Simulation summary

Q: What does GGA-PBE give for Ba2HfReO6 [P4/mmm]?
A: The energy of formation is -2.66 eV per atom.